Computed values

| crystal | space group | case | method | result |
|---|---|---|---|---|
| Cu2PSe4 | I-42m | (101) surface, 14.5 Å film | r2SCAN | average DOS within approximately ±0.2 eV of the Fermi level 0.844 states/eV per atom |
| tetragonal Si7C | #121 | (100) facet, 10.3 Å thick | r2SCAN+rVV10 | CBM depth below vacuum 4.68 eV |